Computed values

We ran PET-OMat-S (machine-learned potential) on Au5NiSb (space group P4/mmm) and found that its formation energy is 0.07 eV/atom.
We ran optB88-vdW on Ca3Y (space group P4/nmm) and found that its density of states within about 0.2 eV of the Fermi level is 1.414 states/eV per atom.